Relaxed structures from a DFT study of the reaction In-O + H2S → In-SH + H-O of one molecule with one In-O bond in amorphous InGaZnO4

They can include metastable forms, forms that only their symmetry keeps from distorting, and reference structures, such as a clean host or a free molecule. Many lattices were held, and may come from another functional. Learned potentials proposed many of the starting structures, and made any amorphous part.

A cell of the film with the gas or its products, at a minimum along the reaction's path (15 Ga, 2 H, 15 In, 60 O, 1 S and 15 Zn atoms), relaxed in r2SCAN+rVV10:
108
Lattice="10.7623 0.0658 0.0979 0.0632 10.8061 0.1781 0.0955 0.1814 10.9394" pbc="T T T"
In 9.84 2.096 0.249
O 3.46 2.302 0.237
In 3.144 4.792 0.155
O 7.74 8.557 0.316
O 8.53 0.452 0.644
O 3.016 10.107 0.682
O 6.486 2.709 0.778
In 6.22 4.803 0.759
O 10.8 6.281 1.049
O 0.089 8.928 0.952
Ga 3.97 0.767 1.062
O 5.644 0.056 1.255
In 3.834 7.823 1.318
Ga 9.269 5.26 1.354
H 1.929 2.853 1.613
S 1.301 4.06 1.566
O 9.364 3.43 1.753
O 4.334 4.461 1.847
O 0.111 0.981 1.858
O 5.615 6.845 1.969
Zn 7.358 7.695 1.985
In 1.492 10.139 2.141
O 2.181 8.103 2.458
Ga 6.758 2.617 2.581
O 3.017 1.041 2.659
O 7.096 4.462 2.706
O 8.774 6.483 2.733
Zn 10.676 7.516 2.724
In 9.162 10.726 2.816
Zn 3.543 3.005 2.97
O 7.585 9.269 3.192
Zn 5.271 5.532 3.416
Zn 6.177 10.653 3.354
O 7.564 1.2 3.459
In 10.681 2.606 3.453
O 5.233 2.433 3.653
Zn 1.846 5.009 3.741
O 10.062 9.043 3.977
Ga 8.204 5.253 4.071
O 3.527 5.845 4.167
O 4.67 9.873 4.17
Ga 3.216 0.235 4.347
O 1.832 3.11 4.256
O 0.805 6.537 4.289
Zn 2.445 7.831 4.297
O 1.715 10.032 4.369
O 9.992 0.929 4.509
O 9.645 4.16 4.468
Ga 8.26 8.587 4.823
O 6.572 5.029 5.048
Zn 5.605 3.264 5.33
O 6.522 7.929 5.336
Zn 8.178 1.145 5.436
O 8.807 6.807 5.402
Ga 10.84 10.159 5.482
O 3.515 8.04 5.817
Ga 5.097 8.995 5.772
O 3.554 1.071 5.902
Ga 10.604 6.747 5.945
Zn 3.71 5.758 6.048
Zn 2.48 2.638 6.088
O 8.746 9.893 6.128
Zn 10.113 3.844 6.275
O 6.667 2.062 6.411
O 4.082 3.78 6.461
In 6.995 6.34 6.622
O 0.456 8.274 6.565
O 9.104 2.315 6.804
O 6.036 10.212 6.776
O 0.61 10.697 7.104
O 0.966 3.09 7.219
O 10.333 5.508 7.287
O 2.2 5.983 7.321
In 5.065 1.027 7.502
O 5.056 6.185 7.46
In 2.477 7.991 7.611
Ga 7.649 2.961 7.878
O 7.674 4.827 7.946
In 7.672 9.72 7.986
In 10.446 1.468 8.16
Ga 1.189 4.706 8.165
O 4.202 8.89 8.265
Ga 10.791 9.252 8.315
In 4.782 4.3 8.382
O 7.426 7.631 8.363
O 3.41 0.928 8.733
O 5.948 2.67 8.808
O 9.443 10.328 9.017
In 9.009 6.071 9.081
O 2.741 4.017 9.198
In 5.418 7.45 9.15
O 1.593 9.018 9.281
O 8.757 2.418 9.388
O 10.306 7.677 9.406
O 6.605 10.871 9.47
Ga 2.521 2.173 9.696
Zn 3.335 9.949 9.691
O 10.771 4.786 9.763
O 0.766 1.664 9.851
O 5.081 5.553 10.104
Zn 7.1 1.711 10.336
H 0.362 5.182 10.454
Ga 0.877 7.742 10.708
O 5.086 8.736 10.734
O 2.654 6.996 10.795
O 8.139 5.676 10.942
Zn 9.417 9.782 10.924
Ga 6.471 9.913 11.061

A cell of the film after the reaction (15 Ga, 2 H, 15 In, 60 O, 1 S and 15 Zn atoms), relaxed in r2SCAN+rVV10:
108
Lattice="10.7623 0.0658 0.0979 0.0632 10.8061 0.1781 0.0955 0.1814 10.9394" pbc="T T T"
In 3.144 4.808 0.158
In 9.843 2.085 0.253
O 3.459 2.279 0.26
O 7.729 8.545 0.312
O 8.524 0.443 0.647
In 6.226 4.778 0.745
O 3.01 10.089 0.677
O 6.473 2.682 0.784
O 0.09 8.931 0.944
O 10.804 6.285 1.045
Ga 3.968 0.741 1.073
Ga 9.275 5.258 1.344
In 3.831 7.857 1.299
O 5.693 10.816 1.465
H 1.927 2.844 1.587
S 1.301 4.054 1.556
O 9.366 3.429 1.75
O 4.338 4.451 1.835
O 0.103 0.978 1.861
O 5.599 6.858 1.946
Zn 7.353 7.687 1.986
In 1.484 10.138 2.146
O 2.176 8.101 2.45
Ga 6.733 2.601 2.589
O 3.013 1.019 2.668
O 7.084 4.447 2.699
O 8.768 6.474 2.721
Zn 10.673 7.52 2.72
In 9.146 10.724 2.82
Zn 3.527 2.994 2.955
O 7.572 9.253 3.202
Zn 5.253 5.537 3.386
Zn 6.157 10.621 3.393
O 7.54 1.184 3.467
In 10.668 2.606 3.454
O 5.211 2.436 3.662
Zn 1.832 5.002 3.74
O 10.053 9.044 3.971
Ga 8.194 5.248 4.057
O 3.519 5.822 4.161
O 4.662 9.86 4.238
O 1.817 3.103 4.25
O 0.801 6.537 4.282
Zn 2.451 7.826 4.283
Ga 3.205 0.224 4.363
O 1.703 10.025 4.374
O 9.976 0.931 4.507
O 9.629 4.156 4.473
Ga 8.246 8.595 4.838
O 6.557 5.06 5.028
Zn 5.597 3.302 5.317
Zn 8.165 1.153 5.441
O 8.801 6.811 5.389
O 6.518 7.97 5.409
Ga 10.825 10.162 5.482
O 3.51 8.001 5.809
O 3.532 1.065 5.918
Ga 10.595 6.757 5.932
Ga 5.073 9.01 5.876
Zn 3.717 5.765 6.043
Zn 2.468 2.639 6.081
O 8.767 9.894 6.135
Zn 10.105 3.85 6.282
O 6.671 2.118 6.4
O 4.071 3.775 6.463
In 7.007 6.34 6.621
O 0.459 8.272 6.567
O 9.107 2.31 6.811
O 6.078 10.282 6.762
O 0.617 10.702 7.102
O 0.962 3.092 7.221
O 10.355 5.52 7.279
O 2.242 5.969 7.365
In 5.072 1.073 7.485
O 5.074 6.17 7.459
In 2.479 7.985 7.603
Ga 7.657 2.976 7.881
O 7.712 4.839 7.934
In 7.681 9.732 7.99
In 10.452 1.47 8.163
Ga 1.196 4.702 8.169
O 4.254 8.89 8.172
Ga 10.808 9.261 8.315
In 4.763 4.299 8.383
O 7.442 7.639 8.368
O 3.439 0.927 8.744
O 5.96 2.69 8.812
O 9.455 10.331 9.022
In 9.025 6.084 9.08
In 5.434 7.443 9.136
O 2.741 3.999 9.216
O 1.628 9.021 9.268
O 8.764 2.425 9.394
O 10.323 7.691 9.408
O 6.616 10.878 9.481
Ga 2.53 2.158 9.713
Zn 3.387 9.94 9.664
O 10.775 4.796 9.761
O 0.772 1.656 9.855
O 5.083 5.555 10.102
Zn 7.111 1.71 10.333
H 0.367 5.192 10.452
Ga 0.889 7.749 10.708
O 5.061 8.763 10.681
O 2.662 7.006 10.785
O 8.142 5.664 10.933
Zn 9.41 9.771 10.923
Ga 6.47 9.913 11.062

A cell of the film with the gas or its products, at a minimum along the reaction's path (15 Ga, 2 H, 15 In, 60 O, 1 S and 15 Zn atoms), relaxed in r2SCAN+rVV10:
108
Lattice="10.7623 0.0658 0.0979 0.0632 10.8061 0.1781 0.0955 0.1814 10.9394" pbc="T T T"
In 1.696 4.702 0.166
Ga 6.113 9.691 0.229
H 8.91 7.134 0.422
O 3.061 2.451 0.497
O 2.854 10.348 0.547
In 6.585 4.757 0.626
O 8.546 0.865 0.708
O 6.191 2.732 0.792
O 10.735 8.912 0.942
O 0.184 6.165 0.958
O 7.691 9.153 0.974
Ga 3.815 0.862 1.082
O 5.496 0.178 1.248
In 3.801 6.894 1.206
O 0.032 3.531 1.438
Ga 9.535 5.032 1.529
O 0.134 0.758 1.844
O 2.95 4.948 1.813
O 5.887 6.344 1.975
In 1.475 9.918 2.014
Zn 7.305 7.728 2.251
O 2.385 7.997 2.313
Ga 6.752 2.619 2.541
O 7.896 4.108 2.513
Zn 3.437 3.127 2.559
O 8.856 6.454 2.679
Zn 10.691 7.488 2.733
O 3.21 1.148 2.805
In 9.06 10.73 2.801
In 0.248 2.352 3.239
Zn 6.059 10.533 3.272
O 5.229 3.359 3.39
O 7.526 9.279 3.449
O 7.315 1.168 3.492
Zn 2.029 5.185 3.594
Zn 5.444 5.433 3.635
O 1.958 3.275 4.041
O 10.026 9.016 3.952
Ga 8.445 5.184 4.079
O 3.733 5.989 4.216
O 0.897 6.58 4.236
Zn 2.624 7.879 4.215
O 4.627 9.727 4.173
Ga 3.216 0.131 4.34
O 9.957 4.127 4.272
O 1.721 9.963 4.258
O 9.953 0.908 4.435
O 6.826 4.923 4.995
Ga 8.285 8.52 4.96
Zn 5.595 3.247 5.304
O 6.502 7.788 5.338
Zn 8.164 1.082 5.396
O 8.894 6.735 5.423
Ga 10.847 10.101 5.379
O 3.575 1.085 5.819
Ga 5.113 8.906 5.791
Zn 2.596 2.719 5.856
Ga 10.735 6.631 5.939
O 3.466 8.09 5.913
Zn 10.273 3.646 6.055
Zn 3.758 5.718 6.083
O 8.702 9.884 6.188
O 6.634 2.023 6.339
O 4.158 3.735 6.527
O 0.439 8.226 6.492
O 9.101 2.293 6.704
In 7.016 6.259 6.675
O 5.921 10.214 6.784
O 1.069 2.916 7.034
O 0.544 10.629 7.007
O 2.123 5.923 7.141
O 10.398 5.27 7.159
In 4.987 1.082 7.452
O 5.038 6.066 7.52
In 2.388 7.902 7.682
Ga 7.639 2.905 7.791
Ga 1.315 4.513 8.01
O 7.705 4.765 7.974
In 7.554 9.778 8.011
In 10.45 1.404 8.065
O 7.07 7.778 8.185
Ga 10.695 9.174 8.211
O 4.052 8.89 8.419
In 4.766 4.276 8.61
O 3.485 1.013 8.835
O 5.982 2.624 8.79
O 9.399 10.238 9.024
In 9.365 5.508 9.065
O 10.545 7.39 9.143
O 2.768 3.952 9.185
In 5.234 7.417 9.168
O 1.461 9.121 9.229
O 8.73 2.3 9.252
O 0.317 4.4 9.611
O 6.537 10.79 9.595
Zn 3.155 10.025 9.671
O 0.73 1.56 9.77
Ga 2.464 2.165 9.77
S 8.316 7.474 10.208
O 5.221 5.584 10.261
Zn 7.065 1.707 10.371
O 2.526 6.845 10.45
Ga 0.854 7.758 10.57
H 7.126 7.303 10.842
In 9.979 2.549 10.999
O 8.684 4.631 10.955
O 5.111 8.416 11.031
Zn 9.34 10.111 10.976

A cell of the film with the gas or its products, at a minimum along the reaction's path (15 Ga, 2 H, 15 In, 60 O, 1 S and 15 Zn atoms), relaxed in r2SCAN+rVV10:
108
Lattice="10.7623 0.0658 0.0979 0.0632 10.8061 0.1781 0.0955 0.1814 10.9394" pbc="T T T"
In 1.718 4.723 0.208
H 9.023 7.214 0.403
O 3.03 2.477 0.494
O 2.858 10.34 0.613
O 8.522 0.898 0.73
O 6.181 2.842 0.814
In 6.764 4.859 0.785
O 10.729 8.964 0.919
O 7.676 9.237 0.935
O 0.218 6.222 0.982
Ga 3.802 0.9 1.083
O 5.503 0.231 1.161
In 3.746 6.994 1.36
O 0.143 3.572 1.496
Ga 9.624 5.046 1.562
O 2.973 4.98 1.844
O 0.109 0.816 1.851
O 5.797 6.356 2.038
In 1.424 9.972 2.045
Zn 7.319 7.712 2.129
O 2.264 8.041 2.381
Ga 6.724 2.626 2.557
Zn 3.443 3.164 2.585
O 7.908 4.091 2.583
O 8.887 6.435 2.711
O 3.256 1.191 2.821
Zn 10.719 7.502 2.765
In 9.039 10.753 2.801
Zn 6.059 10.506 3.182
In 0.256 2.38 3.28
O 5.224 3.384 3.426
O 7.527 9.25 3.396
O 7.271 1.157 3.497
Zn 2.039 5.193 3.649
Zn 5.449 5.447 3.723
O 10.045 9.047 3.928
O 1.976 3.284 4.079
Ga 8.463 5.186 4.111
O 4.618 9.736 4.117
O 3.723 6.095 4.188
O 9.992 4.157 4.304
O 0.898 6.586 4.294
Zn 2.52 7.95 4.292
O 1.713 10.047 4.297
Ga 3.245 0.17 4.357
O 9.926 0.939 4.44
Ga 8.284 8.509 4.913
O 6.852 4.885 5.047
Zn 5.571 3.148 5.312
O 6.497 7.74 5.263
Zn 8.148 1.116 5.399
O 8.905 6.753 5.44
Ga 10.81 10.133 5.407
Ga 5.143 8.894 5.705
O 3.663 1.121 5.834
Zn 2.583 2.698 5.895
O 3.467 8.161 5.937
Ga 10.739 6.666 5.999
Zn 10.279 3.7 6.094
Zn 3.739 5.832 6.056
O 8.724 9.886 6.134
O 6.622 1.991 6.389
O 4.113 3.838 6.406
O 0.461 8.275 6.501
O 9.079 2.361 6.707
In 7.033 6.257 6.665
O 5.965 10.161 6.734
O 0.52 10.68 7.033
O 1.068 2.965 7.069
O 2.101 5.981 7.14
O 10.35 5.316 7.221
In 5.029 0.944 7.545
O 5.011 6.129 7.523
In 2.446 7.938 7.732
Ga 7.619 2.912 7.832
Ga 1.29 4.58 8.029
In 7.607 9.759 7.976
In 10.403 1.442 8.087
O 7.652 4.798 8.104
O 7.181 7.762 8.127
Ga 10.717 9.196 8.234
In 4.675 4.217 8.426
O 4.105 8.946 8.472
O 3.444 1.024 8.844
O 5.928 2.62 8.789
O 9.392 10.237 9.03
O 2.773 3.993 9.184
In 9.37 5.641 9.17
In 5.367 7.5 9.16
O 10.537 7.459 9.166
O 1.495 9.142 9.242
O 8.679 2.248 9.261
H 6.58 5.236 9.289
O 6.484 10.783 9.517
O 0.356 4.511 9.637
Zn 3.164 10.039 9.739
O 0.702 1.621 9.781
Ga 2.44 2.204 9.762
O 5.79 5.432 9.905
Zn 7.024 1.748 10.421
O 2.579 6.87 10.507
S 8.017 7.153 10.615
Ga 0.864 7.784 10.584
O 8.836 4.447 11.032
Zn 9.332 10.138 10.97
In 9.971 2.569 11.058
O 5.078 8.394 11.051
Ga 6.188 9.868 11.111

A cell of the film after the reaction (15 Ga, 2 H, 15 In, 60 O, 1 S and 15 Zn atoms), relaxed in r2SCAN+rVV10:
108
Lattice="10.7623 0.0658 0.0979 0.0632 10.8061 0.1781 0.0955 0.1814 10.9394" pbc="T T T"
In 1.646 4.764 0.214
O 3.126 2.478 0.484
H 8.692 6.959 0.487
In 6.76 4.865 0.639
O 2.86 10.336 0.604
O 8.537 0.849 0.711
O 6.237 2.845 0.765
O 7.678 9.123 0.883
O 0.16 6.208 0.981
O 10.735 8.959 0.952
Ga 3.825 0.872 1.079
O 5.531 0.223 1.182
In 3.755 7.029 1.347
O 0.148 3.561 1.493
Ga 9.587 5.008 1.59
O 0.125 0.823 1.843
O 3.006 4.981 1.784
O 5.817 6.374 2.01
In 1.445 9.976 2.053
Zn 7.285 7.722 2.183
O 2.28 8.045 2.39
Ga 6.759 2.66 2.517
Zn 3.457 3.151 2.548
O 7.919 4.142 2.539
O 8.869 6.469 2.706
Zn 10.707 7.508 2.749
O 3.225 1.171 2.803
In 9.071 10.762 2.802
Zn 6.083 10.553 3.217
In 0.281 2.38 3.282
O 5.241 3.372 3.388
O 7.55 9.29 3.391
O 7.314 1.201 3.475
Zn 2.073 5.2 3.624
Zn 5.461 5.44 3.667
O 10.058 9.046 3.939
O 2.003 3.297 4.055
Ga 8.462 5.213 4.11
O 4.642 9.751 4.125
O 3.745 6.068 4.192
O 9.977 4.151 4.289
O 0.911 6.58 4.268
Zn 2.549 7.935 4.292
O 1.732 10.03 4.309
Ga 3.254 0.173 4.355
O 9.958 0.933 4.434
Ga 8.305 8.519 4.909
O 6.846 4.909 5.021
Zn 5.615 3.176 5.286
O 6.527 7.749 5.258
Zn 8.174 1.113 5.39
O 8.922 6.754 5.44
Ga 10.83 10.129 5.41
Ga 5.171 8.901 5.71
O 3.674 1.134 5.822
Zn 2.632 2.734 5.875
O 3.515 8.117 5.93
Ga 10.76 6.652 5.976
Zn 10.296 3.691 6.082
Zn 3.792 5.834 6.076
O 8.741 9.885 6.142
O 6.649 2 6.369
O 4.174 3.848 6.416
O 0.474 8.255 6.503
O 9.128 2.322 6.694
In 7.052 6.262 6.679
O 5.98 10.189 6.72
O 1.105 2.958 7.042
O 0.541 10.653 7.038
O 2.145 5.988 7.136
O 10.408 5.303 7.197
In 5.04 0.965 7.528
O 5.062 6.107 7.597
In 2.429 7.959 7.705
Ga 7.669 2.901 7.803
Ga 1.356 4.567 8.009
O 7.707 4.763 8.01
In 7.604 9.773 7.979
In 10.46 1.436 8.086
O 7.089 7.801 8.111
Ga 10.694 9.174 8.23
In 4.793 4.217 8.446
O 4.083 8.956 8.45
O 3.474 1.025 8.844
O 5.991 2.602 8.789
O 9.391 10.232 9.032
In 9.382 5.571 9.127
O 8.735 2.246 9.247
O 2.832 3.991 9.156
In 5.298 7.49 9.192
O 10.478 7.453 9.181
O 1.467 9.133 9.241
O 6.499 10.788 9.528
O 0.388 4.49 9.601
Zn 3.135 10.047 9.72
O 0.756 1.625 9.783
Ga 2.492 2.229 9.761
O 5.118 5.416 10.296
Zn 7.07 1.728 10.389
S 7.883 7.061 10.431
O 2.526 6.898 10.53
Ga 0.818 7.788 10.584
H 4.372 5.073 10.826
O 8.871 4.432 11.006
O 5.032 8.448 11.038
Zn 9.331 10.081 10.972
In 9.999 2.533 11.053
Ga 6.202 9.868 11.117
